First-principles data

TlC7F (P3, No. 143) was studied in r2SCAN+rVV10, where its calculated density equals 4.85 g/cc, its energy above the lowest-energy combination of other phases equals 29 meV per atom and its cohesive energy (E_coh) equals 6.75 eV atom⁻¹.
Within r2SCAN, V3Cr2OsSi2 (C2, No. 5) is found to have a calculated density of 8.44 g/cc and a cohesive energy (E_coh) of 5.26 eV atom⁻¹.
In the lab, As2O3 (P21/c) shows a density of 4020 kg/m³ (monoclinic (claudetite II)) and a cohesive energy of 4.1007 eV per atom (claudetite, 0 K). Within r2SCAN+rVV10, claudetite I (As2O3) is found to have a calculated density of 4.29 g/cc, an energy above the lowest-energy combination of other phases of -126 meV per atom and a cohesive energy (E_coh) of 4.23 eV atom⁻¹.
Within vdW-DF3-opt2, LuAgAu2O4 (P-1, No. 2) is found to have a calculated density of 10.03 g/cc and an energy above the lowest-energy combination of other phases of 89 meV per atom.
CoNiAs2 (P-3m1, No. 164) was studied in r2SCAN, where its calculated density equals 8.07 g/cc, its cohesive energy (E_coh) equals 4.00 eV atom⁻¹ and its total density of states (TDOS) at E_F equals 0.62 per eV per atom.
Ta6W4Al5 (Cmmm) was studied in PBE, where its calculated density equals 13.17 g/cc, its energy above the lowest-energy combination of other phases equals 38 meV per atom, its cohesive energy (E_coh) equals 6.81 eV atom⁻¹ and its total density of states (TDOS) at E_F equals 0.63 per eV per atom.
LiMnSi2O6 (C2/c, No. 15) was studied in r2SCAN+U, where its calculated density equals 3.45 g/cc and its energy above the lowest-energy combination of other phases equals 6 meV per atom.
C2N2SBr2 (P2_1/m, No. 11) was studied in r2SCAN+D4, where its calculated density equals 2.67 g/cc and its energy above the lowest-energy combination of other phases equals 292 meV per atom.
TlYI4 (P21/c) was studied in r2SCAN, where its calculated density equals 4.86 g/cc, its energy above the lowest-energy combination of other phases equals 14 meV per atom and its cohesive energy (E_coh) equals 3.21 eV atom⁻¹.
Within r2SCAN+rVV10, KNi2S3 (P-3m1, No. 164) is found to have a calculated density of 3.50 g/cc, an energy above the lowest-energy combination of other phases of 26 meV per atom and a cohesive energy (E_coh) of 4.07 eV atom⁻¹.
Within r2SCAN, HfNiBe4 (P-6m2, No. 187) is found to have a calculated density of 7.09 g/cc, an energy above the lowest-energy combination of other phases of 6 meV per atom, a cohesive energy (E_coh) of 4.71 eV atom⁻¹ and a total density of states (TDOS) at E_F of 0.31 per eV per atom.
Tm2Ir3PtB4 (C2, No. 5) was studied in PBE, where its calculated density equals 13.10 g/cc, its energy above the lowest-energy combination of other phases equals 72 meV per atom and its total density of states (TDOS) at E_F equals 0.38 per eV per atom.
Within r2SCAN, ordered Mg0.5Hg0.5F2 (Cmmm, No. 65) is found to have a calculated density of 6.07 g/cc, an energy above the lowest-energy combination of other phases of 74 meV per atom and a cohesive energy (E_coh) of 3.60 eV atom⁻¹.
In experiments on PbBr2 (Pnma), the density is 6.69 g/cm³ (orthorhombic, 298 K) and the cohesive energy is 2.4 eV per atom. Within r2SCAN+rVV10, cotunnite-type PbBr2 is found to have a calculated density of 6.73 g/cc, an energy above the lowest-energy combination of other phases of -393 meV per atom and a cohesive energy (E_coh) of 3.08 eV atom⁻¹.
Within PBE, Rb2SnI6 (P4/mnc, No. 128) is found to have a calculated density of 4.22 g/cc, an energy above the lowest-energy combination of other phases of 6 meV per atom and a cohesive energy (E_coh) of 2.28 eV atom⁻¹.
ReNi2Ir (I-4m2, No. 119) was studied in PBE, where its calculated density equals 16.17 g/cc, its energy above the lowest-energy combination of other phases equals 5 meV per atom, its cohesive energy (E_coh) equals 6.27 eV atom⁻¹ and its total density of states (TDOS) at E_F equals 0.88 per eV per atom.
Within r2SCAN, Sc2ZrFe6 (I4_1/amd, No. 141) is found to have a calculated density of 6.49 g/cc, an energy above the lowest-energy combination of other phases of -3 meV per atom, a cohesive energy (E_coh) of 4.84 eV atom⁻¹ and a total density of states (TDOS) at E_F of 0.22 per eV per atom.
Ti3F11 (C2) was studied in r2SCAN+U, where its calculated density equals 2.29 g/cc and its energy above the lowest-energy combination of other phases equals 90 meV per atom.
Within r2SCAN, TlBO2 (R32, No. 155) is found to have a calculated density of 5.77 g/cc, an energy above the lowest-energy combination of other phases of 79 meV per atom and a cohesive energy (E_coh) of 5.38 eV atom⁻¹.
ZrBr (C2/m, No. 12) was studied in PBE, where its calculated density equals 5.59 g/cc, its energy above the lowest-energy combination of other phases equals 200 meV per atom, its cohesive energy (E_coh) equals 4.60 eV atom⁻¹ and its total density of states (TDOS) at E_F equals 0.54 per eV per atom.
Experiment gives GdBe13 (Fm-3c) a density of 3.363 g/cm³ (X-ray density). GdBe13 (Fm-3c, No. 226) was studied in r2SCAN+rVV10, where its calculated density equals 3.43 g/cc, its energy above the lowest-energy combination of other phases equals -109 meV per atom, its cohesive energy (E_coh) equals 4.10 eV atom⁻¹ and its total density of states (TDOS) at E_F equals 0.22 per eV per atom.
Within r2SCAN, FeCoRuGe (P4/nmm, No. 129) is found to have a calculated density of 9.61 g/cc, an energy above the lowest-energy combination of other phases of 28 meV per atom, a cohesive energy (E_coh) of 5.11 eV atom⁻¹ and a total density of states (TDOS) at E_F of 0.19 per eV per atom.
Within r2SCAN, BaMnSbF (P4/nmm) is found to have a calculated density of 5.60 g/cc, an energy above the lowest-energy combination of other phases of -51 meV per atom and a cohesive energy (E_coh) of 4.26 eV atom⁻¹.
CrS3 (Im-3, No. 204) was studied in PBE, where its calculated density equals 3.83 g/cc, its energy above the lowest-energy combination of other phases equals 187 meV per atom, its cohesive energy (E_coh) equals 3.65 eV atom⁻¹ and its total density of states (TDOS) at E_F equals 0.29 per eV per atom.
LaRu4B4 (P4_2/nmc, No. 137) was studied in r2SCAN, where its calculated density equals 9.01 g/cc, its energy above the lowest-energy combination of other phases equals 96 meV per atom, its cohesive energy (E_coh) equals 6.43 eV atom⁻¹ and its total density of states (TDOS) at E_F equals 0.61 per eV per atom.
TlAlTe2 (Pnma, No. 62) (NSP calculation) was studied in r2SCAN, where its calculated density equals 5.82 g/cc and its cohesive energy (E_coh) equals 3.06 eV atom⁻¹.
Experiment gives Cs2S (Pnma) a density of 4.19 g/cm³ (direct density measurement) and a cohesive energy of 191 kcal/mol (298 K). Cs2S (Fm-3m) was studied in r2SCAN, where its calculated density equals 3.64 g/cc, its energy above the lowest-energy combination of other phases equals -160 meV per atom and its cohesive energy (E_coh) equals 2.67 eV atom⁻¹.
As measured, KAlSi3O8 (microcline, P-1) has a cohesive energy of 5.8108 eV per atom (298 K, thermochemical). As measured, KAlSi3O8 (potash feldspar) has a density of 2.56 g/cm³. KAlSi3O8 (P3, No. 143) was studied in r2SCAN, where its calculated density equals 2.44 g/cc, its energy above the lowest-energy combination of other phases equals 25 meV per atom and its cohesive energy (E_coh) equals 6.19 eV atom⁻¹.
HfNb2B2C (Cmmm, No. 65) was studied in r2SCAN, where its calculated density equals 9.21 g/cc, its energy above the lowest-energy combination of other phases equals 80 meV per atom, its cohesive energy (E_coh) equals 7.39 eV atom⁻¹ and its total density of states (TDOS) at E_F equals 0.24 per eV per atom.
Pd6TlBi (P4/mmm, No. 123) was studied in r2SCAN, where its calculated density equals 12.96 g/cc, its energy above the lowest-energy combination of other phases equals -24 meV per atom, its cohesive energy (E_coh) equals 3.89 eV atom⁻¹ and its total density of states (TDOS) at E_F equals 0.16 per eV per atom.
Within r2SCAN, LaGaAl (P-6m2) is found to have a calculated density of 5.28 g/cc, an energy above the lowest-energy combination of other phases of -7 meV per atom, a cohesive energy (E_coh) of 4.15 eV atom⁻¹ and a total density of states (TDOS) at E_F of 0.50 per eV per atom.
ordered TbSe0.5S1.5 (Cc, No. 9) was studied in r2SCAN, where its calculated density equals 6.45 g/cc and its total density of states (TDOS) at E_F equals 0.015 per eV per atom.